First-principles data

Within ωB97M-V/SMD//B3LYP-D4 with 12 explicit outer waters, the [CeF₅(OH)]³⁻ trianion in the aqueous phase (octahedral, S = 1/2) is found to have a total IAO charge on the outer water molecules of -0.90 e. [Cr(NH₃)₃(H₂O)₃]3+ in water (S = 3/2 state in an octahedral environment) was studied in ωB97M-V/SMD//B3LYP-D4 with 12 explicit outer waters, where its total IAO charge on the outer water molecules equals 0.61 e. Within ωB97M-V/SMD//B3LYP-D4 with 12 explicit outer waters, Al(CH₃O₃S)(H₂O)₅²⁺ (aq) (octahedral, singlet, ligand bound by 1 sulfuryl O; ligand, in any protonation state: methanesulfonate) is found to have a total IAO charge on the outer water molecules of 0.78 e. Within ωB97M-V/SMD//B3LYP-D4 with 12 explicit outer waters, the aqueous [Ru(C₈H₅O₄)(OH)(H₂O)₄]⁺ ion (octahedral, doublet, ligand bound by 1 carboxyl O, protonated at carboxyl O; ligand, in any protonation state: phthalate) is found to have a total IAO charge on the outer water molecules of 0.37 e. the aqueous [B(C₄H₄O₆)(OH)] complex (trigonal planar, singlet, ligand bound by 2 alcohol O, protonated at carboxyl O ×2; ligand, in any protonation state: L-tartrate) was studied in ωB97M-V/SMD//B3LYP-D4 with 12 explicit outer waters, where its total IAO charge on the outer water molecules equals 0.17 e. [Ir(NH₃)₂(H₂O)₄]3+ in water (octahedral coordination, spin singlet) was studied in ωB97M-V/SMD//B3LYP-D4 with 12 explicit outer waters, where its total IAO charge on the outer water molecules equals 0.70 e. [GaF₃(OH)(H₂O)₂]⁻ in aqueous solution (octahedral coordination, spin singlet) was studied in ωB97M-V/SMD//B3LYP-D4 with 12 explicit outer waters, where its total IAO charge on the outer water molecules equals -0.13 e. Cu(CH₄N₂S)(H₂O)₅²⁺ (aq) (octahedral, doublet, ligand bound by 1 S; ligand, in any protonation state: thiourea) was studied in ωB97M-V/SMD//B3LYP-D4 with 12 explicit outer waters, where its total IAO charge on the outer water molecules equals 0.53 e. Sn(C₃H₄N₂)(H₂O)₃²⁺ (aq) (seesaw, singlet, ligand bound by 1 ring N, protonated at ring N; ligand, in any protonation state: imidazole) was studied in ωB97M-V/SMD//B3LYP-D4 with 12 explicit outer waters, where its total IAO charge on the outer water molecules equals 0.40 e. Within ωB97M-V/SMD//B3LYP-D4 with 12 explicit outer waters, aqueous [VCl(OH)3(H2O)]⁻ (trigonal bipyramidal, triplet) is found to have a total IAO charge on the outer water molecules of -0.32 e. Within ωB97M-V/SMD//B3LYP-D4 with 12 explicit outer waters, the aqueous [Ta(C₂H₃O₂)(OH)₄(H₂O)] complex (octahedral, singlet, ligand bound by 1 carboxyl O; ligand, in any protonation state: acetate) is found to have a total IAO charge on the outer water molecules of 0.20 e. Within ωB97M-V/SMD//B3LYP-D4 with 12 explicit outer waters, Cr(NH₃)₂(OH)(H₂O)₃²⁺ (aq) (S = 3/2 state in an octahedral environment) is found to have a total IAO charge on the outer water molecules of 0.39 e. IrCl(H₂O)₅²⁺ (aq) (octahedral coordination, spin singlet) was studied in ωB97M-V/SMD//B3LYP-D4 with 12 explicit outer waters, where its total IAO charge on the outer water molecules equals 0.77 e. Within ωB97M-V/SMD//B3LYP-D4 with 12 explicit outer waters, the aqueous [ScF₃(H₂O)₃] complex (octahedral coordination, spin singlet) is found to have a total IAO charge on the outer water molecules of 0.21 e. Within ωB97M-V/SMD//B3LYP-D4 with 12 explicit outer waters, aqueous [Mn(H3SiO4)(H2O)5]⁺ (octahedral, sextet, ligand bound by 1 O, protonated at O ×3; ligand, in any protonation state: silicate) is found to have a total IAO charge on the outer water molecules of 0.30 e. Within ωB97M-V/SMD//B3LYP-D4 with 12 explicit outer waters, the aqueous [MoO(H₂O₂)(O₂)₂(H₂O)] complex (roughly pentagonal bipyramidal, singlet, ligand bound by 4 O and 1 OH, protonated at O and coordinated O; ligand, in any protonation state: peroxide) is found to have a total IAO charge on the outer water molecules of 0.22 e.